Simulation summary

At the LAK level, rock-salt SiC (Fm-3m) (remark: doubtful: it includes the strain energy of another functional's geometry) shows a relative energy vs. the R3m polymorph of 915.5 meV atom⁻¹.